ωB97X-D3(BJ) predicts that gaseous Ti(NMe2)3(O2CH)⁻ (doublet, anion of: tris(dimethylamido)(formato)titanium) has a center-to-ligand Ti-N separation of 1.974 Å, a shortest Ti–O bond length (central atom to ligand) of 2.148 Å, a maximum Ti–O distance (central atom to ligand) of 2.495 Å, a minimum N-Ti-N angle of 101 degrees, a θ$_{max}$(N–Ti–N) of 121 degrees and a θ$_{min}$(N–Ti–O) of 90 degrees.

B3LYP-D4/C-PCM predicts that the second intermediate in the aqueous cleavage of the Ti-N bond of TiF3-NH2 (a cluster model of the oxidised surface of a nitride of Ti) by H2O2 (keeping its O-O bond) (3 further explicit waters, etchant at 1 mol/L, a path on which the metal first binds the new group; at this point: with the bond whole and a new group other than water on the metal) has a distance between the central Ti and the leaving N of 2.215 Å.